Computed values

product complex of the gas-phase ligand exchange Sc(MeCp)3 + AlH3 → ScH(MeCp)2 + AlH2(MeCp), S = 0; ωB97X-D3(BJ); scissile Sc–C bond distance: 4.20 Å; Sc-C Mayer bond order (bond broken by the reaction): 0.00; scissile Al–H bond distance: 1.70 Å; Al-H Mayer bond order (bond broken by the reaction): 0.55; d(Sc–H) for the bond formed by the reaction: 1.97 Å; Mayer bond order of the Sc–H bond formed in the reaction: 0.40
the product complex of the gas-phase protolysis ScCp3 + HI → ScCp2I + CpH, singlet; ωB97X-D3(BJ); scissile Sc–C bond distance: 2.94 Å; Sc-C Mayer bond order (bond broken by the reaction): 0.29; scissile H–I bond distance: 3.14 Å; H-I Mayer bond order (bond broken by the reaction): 0.00; d(Sc–I) for the bond formed by the reaction: 2.77 Å; Mayer bond order of the Sc–I bond formed in the reaction: 0.94
vapor-phase ligand metathesis of ScCl3 with Al(C2H5)3 giving Sc(C2H5)Cl2 and Al(C2H5)2Cl; ωB97X-D3(BJ); d(Sc–C) of the new bond in the first product: 2.11 Å; MBO(Sc–C) for the new bond in the first product: 1.00; Sc Hirshfeld charge (first product): 0.61 e; Al-Cl distance (new bond, second product): 2.11 Å; Al-Cl Mayer BO (bond formed, product 2): 1.14; q(Al) (Hirshfeld, second product): 0.56 e
gaseous ScEtCl2, name: dichloro(ethyl)scandium; ωB97X-D3(BJ); scandium–carbon distance (centre to ligand): 2.113 Å; scandium–chlorine distance (centre to ligand): 2.304 Å; C–Sc–Cl angle: 115 °; θ_Cl-Sc-Cl: 130 °
gaseous ScMe2, name: dimethylscandium; ωB97X-D3(BJ); scandium–carbon distance (centre to ligand): 2.174 Å; θ_C-Sc-C: 118 °